Calculated properties

- Cl4CuSc (C2/c): r2SCAN+rVV10 mean Bader basin volume (Cu) 15.9 Å³, mean Bader basin volume (Sc) 9.7 Å³, mean Bader basin volume (Cl) 28.3 Å³
- C2MgSnZr4 (P-6m2): r²SCAN mean Bader basin volume (Mg) 15.3 Å³, mean Bader basin volume (Zr) 16.8 Å³, mean Bader basin volume (Sn) 28.8 Å³, mean Bader basin volume (C) 15.0 Å³
- Sr2Co2Ge2C (C2/m): r²SCAN mean Bader basin volume (Sr) 18.6 Å³, mean Bader basin volume (Co) 15.0 Å³, mean Bader basin volume (Ge) 25.6 Å³, mean Bader basin volume (C) 14.7 Å³
- gamma-CaP2O6 (Cc): r²SCAN mean Bader basin volume (Ca) 12.4 Å³, mean Bader basin volume (P) 2.9 Å³, mean Bader basin volume (O) 16.3 Å³
- Ir3La2Si4Ti (P-4m2): r²SCAN mean Bader basin volume (La) 19.9 Å³, mean Bader basin volume (Ti) 11.2 Å³, mean Bader basin volume (Ir) 24.5 Å³, mean Bader basin volume (Si) 14.3 Å³
- C3H2K2O5 (P2_1/c): r2SCAN+rVV10 mean Bader basin volume (K) 19.1 Å³, mean Bader basin volume (H) 4.1 Å³, mean Bader basin volume (C) 5.4 Å³, mean Bader basin volume (O) 17.1 Å³
- AlLa2Si (Pmc2_1): r²SCAN mean Bader basin volume (Al) 24.0 Å³
- In5Sr2Zn3 (Ibam): r²SCAN mean Bader basin volume (Sr) 21.0 Å³, mean Bader basin volume (Zn) 21.7 Å³, mean Bader basin volume (In) 28.2 Å³